Calculated properties

When CsCl-type LiPb is calculated with PBE, the formation energy from the elements is -0.29 eV per atom. Experimentally, LiPb (Pm-3m) has a formation enthalpy of -61.2 kJ/mol (β-brass type, 298 K).

When the (11-20) surface of ScInAl2N4 (P3m1) (5.0 Å film) is calculated with LDA (remark: doubtful: it includes the strain energy of another functional's geometry), the surface formation energy is 1.86 J/m^2.

When the (100) surface of CoNi2Si6 (I4/mmm) (3.8 Å film) is calculated with PBE, the electronic density of states near the Fermi level (within about 0.2 eV) is 0.424 states/eV per atom.

We ran r²SCAN+SOC on neutral Zr on the Hf site in HfZrCO (R3m, #160) (supercell of 28 atoms) and found that its electronic density of states near the Fermi level (within about 0.4 eV) is 0.277 states/eV per atom.